Calculated properties

| formula | space group | theory | remark | HfZrS₃Se–TiZrS₃Se mixing energy (Pm endmembers as reference) [meV per atom] |
|---|---|---|---|---|
| HfTiZr₂S₆Se₂ | Cm | r2SCAN+D3(BJ) | doubtful: the cell and its end members may not have kept one structure | 4.422 |